DFT results

According to vdW-DF-C09, CsRb3Ba4I12 [Pm] (remark: doubtful: it includes the strain energy of another functional's geometry) has a formation energy referenced to the Pnma phases of CsBaI3 and RbBaI3 of 0.429 meV per atom.